With LAK on r2SCAN geometries, we obtain for an O atom (bonded to 2 In and 1 Ga; 3.63 Å from the defect) at interstitial H (charge +1; as a hydroxyl; nearest metals Ga at 2.4 Å, In at 2.6 Å, In at 2.7 Å, In at 2.9 Å and In at 3.1 Å) in amorphous In-Ga oxide (In:Ga = 3:1) (remark: such values missed their lab check; a learned potential made the glass) a quadrupole coupling C_Q of ¹⁷O of 5.34 MHz.
With LAK with a full core hole on r2SCAN geometries, we obtain for an O atom (of a hydroxyl; neighbours Zn at 1.98 Å (which has 4 O), Zn at 2.05 Å (4 O), Zn at 2.08 Å (4 O); H at 0.997 Å; 1.0 Å from the defect) at interstitial H (charge +1; as a hydroxyl; nearest metals Zn at 2.4 Å, Zn at 2.4 Å, Zn at 2.5 Å, Ga at 2.6 Å and Zn at 2.6 Å) in amorphous In-Ga-Zn oxide (In:Ga:Zn = 1:3:6) (1 eV broadening, energy scale calibrated to ZnO's measured peak) (remark: not checked against measurements; a learned potential made the glass) a peak cross-section of the O K-edge absorption (1st of 3 peaks) of 1.02 Mb, a peak cross-section of the O K-edge absorption (2nd of 3 peaks) of 1.47 Mb and a peak cross-section of the O K-edge absorption (3rd of 3 peaks) of 0.46 Mb.
Calculations on thermal ALD of HfN on Hf/N-terminated HfN(100) from Hf(N(CH3)2)4, then NH3 (doses: 10 Pa for 2 s then 100 Pa for 10 s, with 5 s purges) with a mean-field microkinetic model on rev-vdW-DF2 (worse than guessing on published processes) (remark: this model missed its lab check; the model lacks some of a nitride's states, so a lack of growth may be false; growth from the precursor alone may be false; the model has no sink for the precursor's carbon, so any that stays limits growth; saturation is unsure, as dense layers rebuild the surface; self-limited growth, off the film's composition, with solid C favoured) yield a net Hf growth per cycle (300 °C) of 3.7 atoms/nm² and a net N growth per cycle (300 °C) of 5.0 atoms/nm².
With a mean-field microkinetic model on rev-vdW-DF2 (worse than guessing on published processes), we obtain for NiSi thermal ALD (Ni(CO)₄ pulse, then Si₃H₈ pulse) on the Ni/Si-terminated (010) face of NiSi, axes b < a < c (doses: 10 Pa for 2 s then 100 Pa for 10 s, with 5 s purges) (remark: this model missed its lab check; growth from the precursor alone may be false; the model has no sink for the precursor's carbon, so any that stays limits growth; saturation is unsure, as dense layers rebuild the surface; unlimited, CVD-like growth from an endless supply of gas, off the film's composition, with solid C favoured) a net Ni growth per cycle (200 °C) of 96 atoms/nm², a net Si growth per cycle (200 °C) of 190 atoms/nm², a net Ni growth per cycle (300 °C) of 1200 atoms/nm², a net Si growth per cycle (300 °C) of 2300 atoms/nm², a net Ni growth per cycle (400 °C) of 9800 atoms/nm² and a net Si growth per cycle (400 °C) of 20000 atoms/nm².